Calculated properties

Crystal & Space group & System & Method & Remark & Result \\
\hline
ordered Hf0.5Zr0.5O2 & Pc, no. 7 & H–W defect pair (H_i–W_Hf), net spin 2 μB at charge -1 and 1 μB at charge -2, in a metastable form at charge -1 & DD-r²SCAN & - & (2-/-) defect level above the top of the valence band 5.00 eV; (2-/-) defect level below the bottom of the conduction band 1.33 eV \\
monoclinic hafnium(IV) oxide & P21/c, no. 14 & Si–Nb defect pair (Si_Hf–Nb_Hf), net spin 1 μB at charge +2 and 0 μB at charge +1 & HISS & the same atoms are lower as another defect; the host itself traps this carrier about as well; this method missed its lab check & (+/2+) defect level above the top of the valence band 0.91 eV; (+/2+) defect level below the bottom of the conduction band 5.67 eV \\